First-principles data

Calculations on the etch step *WO2 + *F → WO2F(g) (the W is an adatom, and takes F from the terrace) on W(110) bearing 0.9 terrace F per nm² (1.13 nm² supercell) with r2SCAN+rVV10 yield a r(W-F) at the TS, bond formed of 2.93 Å, a W-F distance at the transition state, a bond that the reaction breaks, shorter of two of 2.85 Å, a W–F distance at the saddle point, longer of two bonds broken by the reaction of 3.47 Å and a lower bound on the imaginary frequency of the transition state of 158 1/cm.

Calculations on the reaction WF5* → WF4* + F* (further dissociation; following WF6 → WF5* + F*; the grafted W is bonded to four Mo of the surface) on adsorbate-free Mo(110) (1.12 nm² supercell) with r2SCAN+rVV10 yield a transition-state interatomic distance of the W–F bond broken in the reaction of 2.47 Å and a lower bound on the imaginary frequency of the transition state of 107 1/cm.